Simulation summary

Compound & Symmetry & Functional & Result \\
\hline
SrLa$_3$Ir & Imma & r²SCAN & mean Bader basin volume (Sr) 29.9 Å³; mean Bader basin volume (La) 40.1 Å³; mean Bader basin volume (Ir) 41.0 Å³ \\
Ti$_{12}$InGa$_3$ & Pmmm & r²SCAN & mean Bader basin volume (Ti) 14.2 Å³; mean Bader basin volume (In) 26.5 Å³; mean Bader basin volume (Ga) 23.7 Å³ \\